Simulation summary

compound; symmetry; system; functional; atomic volume [Å³/atom]
MgZnSiAl2; I4mm, tetragonal; +2% uniaxial strain along [110]; r2SCAN+D4; 17.5